Computed values

| compound | symmetry | method | titanium 3d occupation number per atom | occupied Ti 3d band center relative to the Fermi level [eV] | vanadium 3d occupation number per atom | occupied V 3d band center relative to the Fermi level [eV] | gallium 4s occupation number per atom | occupied Ga 4s band center relative to the Fermi level [eV] |
|---|---|---|---|---|---|---|---|---|
| TiV5Ga2 | P-4m2 | r²SCAN | 2.9 | -1.63 | 3.9 | -1.50 | 1.2 | -7.23 |